First-principles data

formula, space group, system, theory, result, measured
Ge2VSbTe5, P3m1, -2.25% biaxial strain in the (0001) plane, LDA, net magnetization 0.2 μB/atom, -
ZnCdHg2S2Te2, P3m1, -2% biaxial strain in the (0001) plane, Stillinger-Weber (force field), volume per atom 27 A^3/atom, -
rock-salt LuS, Fm-3m, -, PBEsol, density ρ 9.205 g/cc; mean NN distance 2.653 Å; length of lattice vector a 5.306 Å; average nearest-neighbor distance at the 6-coordinate S site 2.653 Å, a = 5.35 Å (cubic)
trigonal Ta₂NbN₃, "P3, No. 143", -, r2SCAN, electronic DOS in a window of about ±0.4 eV centered on the Fermi energy 0.097 states/eV per atom, -